First-principles data

monoclinic Al₂ScInN₄ (P2/m), [001] axis strained uniaxially by +2.4%
functional: SCAN
calculated lowest direct band-gap energy E_dir: 2.287 eV

orthorhombic W₂MoSi₆ (C222), biaxial ε∥ = +2.4%, (100) plane
functional: DFT-PBE
average volume per atom: 14.1 Å^3/atom

tetragonal Mg₂CoGe₂O₇ (P4̄2₁m)
functional: DFT-r2SCAN
total magnetic moment per atom: 0.00 μB/atom

Nb3Sb (Pm-3n), +2% uniaxial strain along [110]
functional: PET-MAD-S 1.6 (machine-learned potential)
strain energy Es: 4.375 meV per atom
uniaxial tensile stress (negative in compression): 3.731 GPa

trigonal W₄MoCAs₄ (P3m1), biaxial ε∥ = -2.25%, (112̄0) plane
functional: DFT-r2SCAN
D(E) averaged from about 0.2 eV below to about 0.2 eV above EF: 0.355 states/eV per atom
strain energy Es: 23.08 meV per atom
half-trace of the in-plane stress tensor (compression negative): -11.10 GPa

HfTiS₂Se₂, 2D form, uniaxially strained by +0.5% along a shortest lattice vector
functional: DFT-PBE
strain energy Es: 0.226 meV per atom
in-plane uniaxial stress (+ tensile, − compressive): 0.376 N/m

cubic Na₃SbO₃ (I4̄3m)
functional: DFT-PBEsol
length of lattice vector a: 9.485 Å
ρ_calc: 3.717 g cm⁻³
mean nearest-neighbour distance: 2.151 Å

rhombohedral PbSi₅N₈ (R3̄m)
functional: DFT-PBEsol
θD from elastic constants: 887.4 K

rhombohedral Ga₃Al₂Sb₅ (R3m), [11̄00] axis strained uniaxially by +1.5%
functional: DFT-PBEsol
average volume per atom: 29.1 Å^3/atom

trigonal NbTi₂Mo₃N₆ (P3m1), external pressure of 5 GPa
functional: DFT-PBE
ΔV/V: -1.556 %

Ge4P2BrCl, sheet, +6% uniaxial strain in its plane, at right angles to a shortest lattice vector
functional: DFT (LDA)
remark: doubtful
ionisation energy: 5.63 eV

orthorhombic Li₂FeSiO₄ (Amm2)
functional: MS2
largest local spin magnetic moment μ_spin: 3.399 Bohr magnetons